DFT results

ωB97M-V/SMD//B3LYP-D4 run on oxidation of the Ge–H bond in the germanium cluster model Ge(GeH3)F2-H by HO2⁻ in water, multistep oxidation in 1 M etchant with 3 extra explicit solvent waters (remark: this method missed its lab check; probably too high, as this functional overestimates saddles with a long O-O bond; ωB97M-V's barriers for Ge and SiGe are far above those from measured etch rates) finished: gas-phase electronic energy component of the Gibbs free energy of activation at 25 °C = 153.4 kJ mol⁻¹, implicit-solvent correction to the activation free energy at 25 °C = -12.1 kJ mol⁻¹, ZPE correction to the activation free energy at 25 °C = -14.3 kJ mol⁻¹, thermal contribution to the activation enthalpy (excluding zero-point energy) at 25 °C = 1.8 kJ mol⁻¹, entropic contribution (−TΔS‡) to the Gibbs free energy of activation at 25 °C = -3.9 kJ mol⁻¹
ωB97M-V/SMD//B3LYP-D4 run on hydrolysis of Si(NHSiH3)2(OH)-OSiH3 (a SiON cluster model) at the Si-O bond by liquid water, in neat water with 3 additional explicit waters, associative route (remark: this method missed its lab check) finished: gas-phase electronic energy component of the Gibbs free energy of activation at 25 °C = 15.6 kJ mol⁻¹, implicit-solvent correction to the activation free energy at 25 °C = -3.6 kJ mol⁻¹, ZPE correction to the activation free energy at 25 °C = 17.6 kJ mol⁻¹, thermal contribution to the activation enthalpy (excluding zero-point energy) at 25 °C = -8.7 kJ mol⁻¹, entropic contribution (−TΔS‡) to the Gibbs free energy of activation at 25 °C = 66.2 kJ mol⁻¹
ωB97M-V/SMD//B3LYP-D4 run on reaction in which H2O2 in water oxidizes the indium–arsenic bond of the InAs model cluster In(OH)2(H2O)-AsH2, multistep oxidation in 1 M etchant with 3 extra explicit solvent waters (remark: this method missed its lab check; B3LYP-D4 and ωB97M-V disagree, so the saddle may be misplaced; probably too high, as this functional overestimates saddles with a long O-O bond; the metal has fewer neighbors than in many solids, so may react far more easily than its film; the metal may hold too few waters; ωB97M-V's barriers on metals are below measured ones) finished: gas-phase electronic energy component of the Gibbs free energy of activation at 25 °C = 160.4 kJ mol⁻¹, implicit-solvent correction to the activation free energy at 25 °C = -23.5 kJ mol⁻¹, ZPE correction to the activation free energy at 25 °C = -9.8 kJ mol⁻¹, thermal contribution to the activation enthalpy (excluding zero-point energy) at 25 °C = 2.5 kJ mol⁻¹, entropic contribution (−TΔS‡) to the Gibbs free energy of activation at 25 °C = -4.0 kJ mol⁻¹
ωB97M-V/SMD//B3LYP-D4 run on F⁻-mediated splitting of SiF3-OSiH3 (SiO2 model cluster) at its Si–O bond under aqueous conditions, associative pathway, 3 additional explicit waters, etchant concentration 1 mol/L (remark: this method missed its lab check; rough, as its top isn't a saddle) finished: gas-phase electronic energy component of the Gibbs free energy of activation at 25 °C = -33.8 kJ mol⁻¹, implicit-solvent correction to the activation free energy at 25 °C = 15.3 kJ mol⁻¹, ZPE correction to the activation free energy at 25 °C = 8.6 kJ mol⁻¹, thermal contribution to the activation enthalpy (excluding zero-point energy) at 25 °C = -0.1 kJ mol⁻¹, entropic contribution (−TΔS‡) to the Gibbs free energy of activation at 25 °C = 56.2 kJ mol⁻¹
ωB97M-V/SMD//B3LYP-D4 run on Ge–H bond scission by HF2⁻(aq) in the Ge(GeH3)2(OH)-H cluster model of germanium, associative pathway, 3 additional explicit waters, etchant concentration 1 mol/L (remark: this method missed its lab check; ωB97M-V's barriers for Ge and SiGe are far above those from measured etch rates) finished: gas-phase electronic energy component of the Gibbs free energy of activation at 25 °C = -0.1 kJ mol⁻¹, implicit-solvent correction to the activation free energy at 25 °C = 57.7 kJ mol⁻¹, ZPE correction to the activation free energy at 25 °C = 3.4 kJ mol⁻¹, thermal contribution to the activation enthalpy (excluding zero-point energy) at 25 °C = 0.3 kJ mol⁻¹, entropic contribution (−TΔS‡) to the Gibbs free energy of activation at 25 °C = 55.0 kJ mol⁻¹
ωB97M-V/SMD//B3LYP-D4 run on HF-promoted aqueous Si–F hydrolysis in SiH2(SiH3)–F (a model cluster for Si after halogen etching), associative pathway, 3 additional explicit waters, etchant concentration 1 mol/L (remark: this method missed its lab check) finished: gas-phase electronic energy component of the Gibbs free energy of activation at 25 °C = 35.2 kJ mol⁻¹, implicit-solvent correction to the activation free energy at 25 °C = -28.6 kJ mol⁻¹, ZPE correction to the activation free energy at 25 °C = 1.4 kJ mol⁻¹, thermal contribution to the activation enthalpy (excluding zero-point energy) at 25 °C = -0.1 kJ mol⁻¹, entropic contribution (−TΔS‡) to the Gibbs free energy of activation at 25 °C = 51.1 kJ mol⁻¹
ωB97M-V/SMD//B3LYP-D4 run on the aqueous cleavage of the Ti-N bond of Ti(OH)3-NHTi(OH)3 (a cluster model of the oxidised surface of a nitride of Ti) by HF with H3O⁺, 3 further explicit waters, etchant at 1 mol/L, its parts already together, a path on which the metal first binds the new group (remark: this method missed its lab check; the metal has fewer neighbors than in many solids, so may react far more easily than its film; the metal may hold too few waters; ωB97M-V's barriers on metals are below measured ones; forms with a further bridge, which can be much lower, were left out) finished: gas-phase electronic energy component of the Gibbs free energy of activation at 25 °C = 47.4 kJ mol⁻¹, implicit-solvent correction to the activation free energy at 25 °C = -11.7 kJ mol⁻¹, ZPE correction to the activation free energy at 25 °C = -12.1 kJ mol⁻¹, thermal contribution to the activation enthalpy (excluding zero-point energy) at 25 °C = 1.8 kJ mol⁻¹, entropic contribution (−TΔS‡) to the Gibbs free energy of activation at 25 °C = -4.4 kJ mol⁻¹
ωB97M-V/SMD//B3LYP-D4 run on water-induced Si–Ge bond scission in aqueous SiH3-GeH3 (a molecular model of SiGe), pure water, 3 explicit water molecules added, direct reaction, no adduct formed (remark: this method missed its lab check; ωB97M-V's barriers for Ge and SiGe are far above those from measured etch rates) finished: gas-phase electronic energy component of the Gibbs free energy of activation at 25 °C = 141.5 kJ mol⁻¹, implicit-solvent correction to the activation free energy at 25 °C = -65.7 kJ mol⁻¹, ZPE correction to the activation free energy at 25 °C = -6.3 kJ mol⁻¹, thermal contribution to the activation enthalpy (excluding zero-point energy) at 25 °C = -0.7 kJ mol⁻¹, entropic contribution (−TΔS‡) to the Gibbs free energy of activation at 25 °C = 39.1 kJ mol⁻¹
ωB97M-V/SMD//B3LYP-D4 run on HF2⁻-mediated Si–N bond breaking in the Si(NHSiH3)2(NH2)-NHSiH3 cluster model of silicon nitride in water, associative pathway, 3 additional explicit waters, etchant concentration 1 mol/L (remark: this method missed its lab check; probably overstates the barrier, as another protonated group would leave first; ωB97M-V's Si-N barriers are far below those from measured etch rates) finished: gas-phase electronic energy component of the Gibbs free energy of activation at 25 °C = 79.3 kJ mol⁻¹, implicit-solvent correction to the activation free energy at 25 °C = 6.0 kJ mol⁻¹, ZPE correction to the activation free energy at 25 °C = -10.1 kJ mol⁻¹, thermal contribution to the activation enthalpy (excluding zero-point energy) at 25 °C = -5.2 kJ mol⁻¹, entropic contribution (−TΔS‡) to the Gibbs free energy of activation at 25 °C = 9.9 kJ mol⁻¹
ωB97M-V/SMD//B3LYP-D4 run on aqueous oxidation of the Ge-Ge bond of GeH(SiH3)2-GeH3 (a cluster model of SiGe) by peracetic acid, one-step oxidation, [etchant] = 1 M, 3 extra explicit H2O (remark: this method missed its lab check; B3LYP-D4 and ωB97M-V disagree, so the saddle may be misplaced; probably too high, as this functional overestimates saddles with a long O-O bond; ωB97M-V's barriers for Ge and SiGe are far above those from measured etch rates) finished: gas-phase electronic energy component of the Gibbs free energy of activation at 25 °C = 118.2 kJ mol⁻¹, implicit-solvent correction to the activation free energy at 25 °C = -13.7 kJ mol⁻¹, ZPE correction to the activation free energy at 25 °C = -0.7 kJ mol⁻¹, thermal contribution to the activation enthalpy (excluding zero-point energy) at 25 °C = 3.2 kJ mol⁻¹, entropic contribution (−TΔS‡) to the Gibbs free energy of activation at 25 °C = 48.7 kJ mol⁻¹
ωB97M-V/SMD//B3LYP-D4 run on cleavage of the Si–O bond by HF in water for the SiF3-OSi(OH)3 cluster model of SiO2, associative pathway, 3 additional explicit waters, etchant concentration 1 mol/L (remark: this method missed its lab check) finished: gas-phase electronic energy component of the Gibbs free energy of activation at 25 °C = 74.4 kJ mol⁻¹, implicit-solvent correction to the activation free energy at 25 °C = -50.3 kJ mol⁻¹, ZPE correction to the activation free energy at 25 °C = -0.6 kJ mol⁻¹, thermal contribution to the activation enthalpy (excluding zero-point energy) at 25 °C = -2.7 kJ mol⁻¹, entropic contribution (−TΔS‡) to the Gibbs free energy of activation at 25 °C = 6.4 kJ mol⁻¹
ωB97M-V/SMD//B3LYP-D4 run on the aqueous oxidation of the Ge-Ge bond of Ge(GeH3)2F-GeH3 (a cluster model of germanium) by peracetic acid, 3 further explicit waters, etchant at 1 mol/L, one-step oxidation (remark: this method missed its lab check; probably too high, as this functional overestimates saddles with a long O-O bond; ωB97M-V's barriers for Ge and SiGe are far above those from measured etch rates) finished: gas-phase electronic energy component of the Gibbs free energy of activation at 25 °C = 129.3 kJ mol⁻¹, implicit-solvent correction to the activation free energy at 25 °C = -56.7 kJ mol⁻¹, ZPE correction to the activation free energy at 25 °C = -0.9 kJ mol⁻¹, thermal contribution to the activation enthalpy (excluding zero-point energy) at 25 °C = 1.5 kJ mol⁻¹, entropic contribution (−TΔS‡) to the Gibbs free energy of activation at 25 °C = 54.8 kJ mol⁻¹
ωB97M-V/SMD//B3LYP-D4 run on aqueous cleavage of the Si-O bond of Si(OH)2-O in the ring Si(OH)2O(Si(OH)2O)2 (a cluster model of strained SiO2) by water (helped by H3PO4), associative pathway, 3 additional explicit waters, etchant concentration 1 mol/L (remark: this method missed its lab check) finished: gas-phase electronic energy component of the Gibbs free energy of activation at 25 °C = -81.0 kJ mol⁻¹, implicit-solvent correction to the activation free energy at 25 °C = 71.5 kJ mol⁻¹, ZPE correction to the activation free energy at 25 °C = 12.0 kJ mol⁻¹, thermal contribution to the activation enthalpy (excluding zero-point energy) at 25 °C = -9.2 kJ mol⁻¹, entropic contribution (−TΔS‡) to the Gibbs free energy of activation at 25 °C = 78.8 kJ mol⁻¹
ωB97M-V/SMD//B3LYP-D4 run on hydrolysis of Si(OH)2F–OSiH3 (a cluster mimicking SiO2) at the Si–O bond promoted by H3PO4(aq), associative pathway, 3 additional explicit waters, etchant concentration 1 mol/L (remark: this method missed its lab check) finished: gas-phase electronic energy component of the Gibbs free energy of activation at 25 °C = -38.9 kJ mol⁻¹, implicit-solvent correction to the activation free energy at 25 °C = 31.1 kJ mol⁻¹, ZPE correction to the activation free energy at 25 °C = 1.5 kJ mol⁻¹, thermal contribution to the activation enthalpy (excluding zero-point energy) at 25 °C = -6.6 kJ mol⁻¹, entropic contribution (−TΔS‡) to the Gibbs free energy of activation at 25 °C = 68.7 kJ mol⁻¹
ωB97M-V/SMD//B3LYP-D4 run on F⁻-mediated splitting of GeF3-OGe(OH)3 (GeO2 model cluster) at its Ge–O bond under aqueous conditions, associative pathway, 3 additional explicit waters, etchant concentration 1 mol/L (remark: this method missed its lab check) finished: gas-phase electronic energy component of the Gibbs free energy of activation at 25 °C = -19.0 kJ mol⁻¹, implicit-solvent correction to the activation free energy at 25 °C = 55.9 kJ mol⁻¹, ZPE correction to the activation free energy at 25 °C = -1.6 kJ mol⁻¹, thermal contribution to the activation enthalpy (excluding zero-point energy) at 25 °C = -1.1 kJ mol⁻¹, entropic contribution (−TΔS‡) to the Gibbs free energy of activation at 25 °C = 2.3 kJ mol⁻¹
ωB97M-V/SMD//B3LYP-D4 run on aqueous oxidation of the Si-Si bond of SiH3-SiH3 (a cluster model of silicon) by peracetic acid, one-step oxidation, [etchant] = 1 M, 3 extra explicit H2O (remark: this method missed its lab check) finished: gas-phase electronic energy component of the Gibbs free energy of activation at 25 °C = 123.4 kJ mol⁻¹, implicit-solvent correction to the activation free energy at 25 °C = -55.9 kJ mol⁻¹, ZPE correction to the activation free energy at 25 °C = 1.7 kJ mol⁻¹, thermal contribution to the activation enthalpy (excluding zero-point energy) at 25 °C = 0.0 kJ mol⁻¹, entropic contribution (−TΔS‡) to the Gibbs free energy of activation at 25 °C = 47.9 kJ mol⁻¹
ωB97M-V/SMD//B3LYP-D4 run on the aqueous cleavage of the Si-O bond of Si(CH3)3-OSi(OH)3 (a cluster model of a silylated oxide or low-k film) by H2SO4, 3 further explicit waters, etchant at 1 mol/L, its parts already together, direct path with no adduct (remark: this method missed its lab check) finished: gas-phase electronic energy component of the Gibbs free energy of activation at 25 °C = -41.2 kJ mol⁻¹, implicit-solvent correction to the activation free energy at 25 °C = 68.4 kJ mol⁻¹, ZPE correction to the activation free energy at 25 °C = 10.5 kJ mol⁻¹, thermal contribution to the activation enthalpy (excluding zero-point energy) at 25 °C = 0.7 kJ mol⁻¹, entropic contribution (−TΔS‡) to the Gibbs free energy of activation at 25 °C = 56.7 kJ mol⁻¹
ωB97M-V/SMD//B3LYP-D4 run on the aqueous cleavage of the Ge-O bond of Ge(OH)3-OSiH3 (a cluster model of SiGe's oxide) by two HF, 3 further explicit waters, etchant at 1 mol/L, its parts already together, associative path (remark: this method missed its lab check) finished: gas-phase electronic energy component of the Gibbs free energy of activation at 25 °C = -52.7 kJ mol⁻¹, implicit-solvent correction to the activation free energy at 25 °C = 17.8 kJ mol⁻¹, ZPE correction to the activation free energy at 25 °C = 11.9 kJ mol⁻¹, thermal contribution to the activation enthalpy (excluding zero-point energy) at 25 °C = -4.0 kJ mol⁻¹, entropic contribution (−TΔS‡) to the Gibbs free energy of activation at 25 °C = 65.9 kJ mol⁻¹
ωB97M-V/SMD//B3LYP-D4 run on reaction of H3O⁺(aq) with the SiCN model cluster Si(NH2)3-CH2SiH3 that hydrolyzes the Si–C bond, associative pathway, 3 additional explicit waters, etchant concentration 1 mol/L (remark: this method missed its lab check; probably overstates the barrier, as another protonated group would leave first) finished: gas-phase electronic energy component of the Gibbs free energy of activation at 25 °C = 235.3 kJ mol⁻¹, implicit-solvent correction to the activation free energy at 25 °C = -81.7 kJ mol⁻¹, ZPE correction to the activation free energy at 25 °C = -11.2 kJ mol⁻¹, thermal contribution to the activation enthalpy (excluding zero-point energy) at 25 °C = -2.1 kJ mol⁻¹, entropic contribution (−TΔS‡) to the Gibbs free energy of activation at 25 °C = 2.3 kJ mol⁻¹
ωB97M-V/SMD//B3LYP-D4 run on the aqueous cleavage of the Si-Si bond of SiH(OH)-SiH2 in the ring SiH(OH)(SiH2)3 (a cluster model of amorphous silicon) by OH⁻, 3 further explicit waters, etchant at 1 mol/L, associative path (remark: this method missed its lab check) finished: gas-phase electronic energy component of the Gibbs free energy of activation at 25 °C = 27.6 kJ mol⁻¹, implicit-solvent correction to the activation free energy at 25 °C = 8.1 kJ mol⁻¹, ZPE correction to the activation free energy at 25 °C = 2.2 kJ mol⁻¹, thermal contribution to the activation enthalpy (excluding zero-point energy) at 25 °C = -5.2 kJ mol⁻¹, entropic contribution (−TΔS‡) to the Gibbs free energy of activation at 25 °C = 14.9 kJ mol⁻¹
ωB97M-V/SMD//B3LYP-D4 run on cleavage of the Si–O bond by HF in water for the Si(OH)3-OSi(OH)F2 cluster model of SiO2, associative pathway, 3 additional explicit waters, etchant concentration 1 mol/L (remark: this method missed its lab check) finished: gas-phase electronic energy component of the Gibbs free energy of activation at 25 °C = 10.9 kJ mol⁻¹, implicit-solvent correction to the activation free energy at 25 °C = -41.0 kJ mol⁻¹, ZPE correction to the activation free energy at 25 °C = 11.0 kJ mol⁻¹, thermal contribution to the activation enthalpy (excluding zero-point energy) at 25 °C = -4.0 kJ mol⁻¹, entropic contribution (−TΔS‡) to the Gibbs free energy of activation at 25 °C = 60.1 kJ mol⁻¹
ωB97M-V/SMD//B3LYP-D4 run on hydrolytic Ge–N bond scission by H2O in aqueous solution (oxidised germanium nitride surface modelled as a Ge(OH)3-NHGe(OH)3 cluster), in neat water with 3 additional explicit waters, associative route (remark: this method missed its lab check) finished: gas-phase electronic energy component of the Gibbs free energy of activation at 25 °C = 2.6 kJ mol⁻¹, implicit-solvent correction to the activation free energy at 25 °C = -4.8 kJ mol⁻¹, ZPE correction to the activation free energy at 25 °C = 14.4 kJ mol⁻¹, thermal contribution to the activation enthalpy (excluding zero-point energy) at 25 °C = -4.6 kJ mol⁻¹, entropic contribution (−TΔS‡) to the Gibbs free energy of activation at 25 °C = 55.3 kJ mol⁻¹
ωB97M-V/SMD//B3LYP-D4 run on cleavage of the Si–O bond in the Ga silicate model cluster Si(OH)3-OGa(OH)2(H2O) by aqueous HF in the presence of H3O⁺, 3 additional explicit water molecules, 1 M preassociated etchant, associative pathway (remark: this method missed its lab check; the metal has fewer neighbors than in many solids, so may react far more easily than its film; the metal may hold too few waters; forms with a further bridge, which can be much lower, were left out) finished: gas-phase electronic energy component of the Gibbs free energy of activation at 25 °C = 49.7 kJ mol⁻¹, implicit-solvent correction to the activation free energy at 25 °C = -10.8 kJ mol⁻¹, ZPE correction to the activation free energy at 25 °C = 6.3 kJ mol⁻¹, thermal contribution to the activation enthalpy (excluding zero-point energy) at 25 °C = -5.2 kJ mol⁻¹, entropic contribution (−TΔS‡) to the Gibbs free energy of activation at 25 °C = 12.0 kJ mol⁻¹
ωB97M-V/SMD//B3LYP-D4 run on the aqueous cleavage of the Si-O bond of Si(CH2SiH3)(OH)2-OSiH3 (a cluster model of a low-k film or a silane's monolayer) by F⁻, 3 further explicit waters, etchant at 1 mol/L, associative path (remark: this method missed its lab check) finished: gas-phase electronic energy component of the Gibbs free energy of activation at 25 °C = -94.9 kJ mol⁻¹, implicit-solvent correction to the activation free energy at 25 °C = 77.2 kJ mol⁻¹, ZPE correction to the activation free energy at 25 °C = 17.3 kJ mol⁻¹, thermal contribution to the activation enthalpy (excluding zero-point energy) at 25 °C = -6.5 kJ mol⁻¹, entropic contribution (−TΔS‡) to the Gibbs free energy of activation at 25 °C = 71.9 kJ mol⁻¹